Simulation summary

compound  system  method  remark  result
interstitial H in a stack of monoclinic HfO2(010) sandwiched between TiN(001) electrodes  m-HfO2, interface 1, distance to outer electrode plane 7.8 Å, defect density 9.4×10¹³/cm²  LAK  one site in one model  q at E_F of the electrode -1 e; number of electrons transferred from the defect to the electrode (Bader) -0.45; charge state of the H atom by Bader charge partitioning -0.59 e
V_O in TaN(001)/a-SiO2/TaN(001) with 4.0 additional O/nm²  amorphous SiO2 region, 8.0 Å away from the last atomic plane of the electrode at interface 2, bonded to 2×Si, 8.0×10¹³ cm⁻²  LAK  one site in one model  q at E_F of the electrode 0.00 e
La on Zr's site in a stack of orthorhombic Hf0.5Zr0.5O2 between W(001) electrodes with 6.0 more O per nm²  7.5×10¹³ defects/cm² in orthorhombic Hf0.5Zr0.5O2, on a site with 7 O neighbors, 8.0 Å from the electrode's surface plane at interface 1  DFT-HSE06  one site in one model  q at E_F of the electrode -1 e; number of electrons transferred from the defect to the electrode (Bader) -0.43; distance from the La atom to its nearest bonded neighbour, O 2.24 Å; charge state of the La atom by Bader charge partitioning 2.19 e
oxygen vacancy in a stack of (010)-oriented monoclinic ZrO2 between two TiN(001) electrodes  9.8 angstrom from the electrode's outer atomic plane at interface no. 1, inside monoclinic ZrO2, bonding partners 3 Zr, 9.2×10¹³ per square centimetre  LAK  one site in one model  q at E_F of the electrode 0.00 e; number of electrons transferred from the defect to the electrode (Bader) 0.00
interstitial H in a stack of monoclinic HfO2(010) between Mo(110) electrodes  10.2 Å from the electrode's outer plane at interface 1, in the monoclinic HfO2, 9.4×10¹³ per cm²  LAK  one site in one model  q at E_F of the electrode -1 e; number of electrons transferred from the defect to the electrode (Bader) -0.25; charge state of the H atom by Bader charge partitioning -0.56 e
an O vacancy in a stack of amorphous SiO2 between W(110) electrodes with 1.8 more O per nm²  6.0 Å from the electrode's outer plane at interface 2, in the amorphous SiO2, at a site bonded to 2 Si, 8.8×10¹³ per cm²  DFT-r2SCAN  one site in one model  q at E_F of the electrode 0.00 e; number of electrons transferred from the defect to the electrode (Bader) 0.04; shortest Si-Si distance across the vacancy 2.43 Å
H_i in an W(110)/a-HfO2/W(110) stack  8.7 Å from the electrode's outer plane at interface 1, in the amorphous HfO2, 8.8×10¹³ per cm²  DFT-r2SCAN  one site in one model  q at E_F of the electrode -1 e; number of electrons transferred from the defect to the electrode (Bader) -0.31; charge state of the H atom by Bader charge partitioning -0.55 e; distance from the H atom to its nearest bonded neighbour, Hf 1.92 Å
an O vacancy in a stack of amorphous ZrO2 between Pt(111) electrodes  5.9 Å from the electrode's outer plane at interface 1, in the amorphous ZrO2, at a site bonded to 3 Zr, 9.9×10¹³ per cm²  LAK  one site in one model; the defect moves or rebonds away from this site; includes another atom's leaving its site; only metastable here; run without spin  q at E_F of the electrode 2 e; number of electrons transferred from the defect to the electrode (Bader) 0.76
H_i in an Pt(111)/a-Al2O3/Pt(111) stack  8.7 Å from the electrode's outer plane at interface 1, in the amorphous Al2O3, 9.9×10¹³ per cm²  DFT-HSE06  one site in one model; run without spin  q at E_F of the electrode 1 e; number of electrons transferred from the defect to the electrode (Bader) 0.54; distance from the H atom to its nearest bonded neighbour, O 0.980 Å; charge state of the H atom by Bader charge partitioning 0.64 e
interstitial O in a heterostructure of monoclinic HfO2(001) between TaN(001) electrodes  m-HfO2, interface 1, distance to outer electrode plane 7.5 Å, defect density 7.5×10¹³/cm²  LAK  one site in one model; the defect moves or rebonds away from this site  q at E_F of the electrode 0.00 e; number of electrons transferred from the defect to the electrode (Bader) 0.02; charge state of the O atom by Bader charge partitioning -1.39 e
O interstitial in an electrode/dielectric/electrode stack of amorphous HfO2 between Ti3AlC(001)  9.1 Å from the electrode's outer plane at interface 1, in the amorphous HfO2, 7.2×10¹³ per cm²  LAK  one site in one model  q at E_F of the electrode -2 e; number of electrons transferred from the defect to the electrode (Bader) -0.28; charge state of the O atom by Bader charge partitioning -1.30 e
La replacing Si in the Mo(110) / a-SiO2 / Mo(110) stack with 1.8 O atoms per nm² in excess  amorphous SiO2 region, 8.7 Å away from the last atomic plane of the electrode at interface 1, bonded to 4×O, 8.9×10¹³ cm⁻²  DFT-r2SCAN  one site in one model  q at E_F of the electrode -1 e; number of electrons transferred from the defect to the electrode (Bader) -0.47; charge state of the La atom by Bader charge partitioning 2.19 e; distance from the La atom to its nearest bonded neighbour, O 2.18 Å
N_O substitution in the TiN(001)/amorphous Al2O3/TiN(001) sandwich  amorphous Al2O3 region, 8.1 Å away from the last atomic plane of the electrode at interface 1, bonded to 3×Al, 8.6×10¹³ cm⁻²  DFT-r2SCAN  one site in one model  q at E_F of the electrode -1 e; number of electrons transferred from the defect to the electrode (Bader) -0.60; charge state of the N atom by Bader charge partitioning -2.41 e; distance from the N atom to its nearest bonded neighbour, Al 1.77 Å
La replacing Si in the Ru(0001) / a-SiO2 / Ru(0001) stack with 1.1 O atoms per nm² in excess  amorphous SiO2 region, 4.5 Å away from the last atomic plane of the electrode at interface 1, bonded to 4×O, 10.5×10¹³ cm⁻²  DFT-r2SCAN  one site in one model; the defect moves or rebonds away from this site; includes another atom's leaving its site  q at E_F of the electrode -1 e; number of electrons transferred from the defect to the electrode (Bader) -0.58; charge state of the La atom by Bader charge partitioning 2.19 e; distance from the La atom to its nearest bonded neighbour, O 2.17 Å
oxygen vacancy defect in an amorphous HfO2 capacitor with top and bottom Ru(0001) electrodes  amorphous HfO2 region, 9.3 Å away from the last atomic plane of the electrode at interface 1, bonded to 3×Hf, 10.5×10¹³ cm⁻²  LAK  one site in one model  q at E_F of the electrode 2 e; number of electrons transferred from the defect to the electrode (Bader) 0.81
interstitial H in a stack of orthorhombic Hf0.5Zr0.5O2 between TiN(111) electrodes with 5.6 more O per nm²  8.1 Å from the electrode's outer plane at interface 1, in the orthorhombic Hf0.5Zr0.5O2, 6.3×10¹³ per cm²  LAK  one site in one model; the oxide holds a little charge at the Fermi level  q at E_F of the electrode -1 e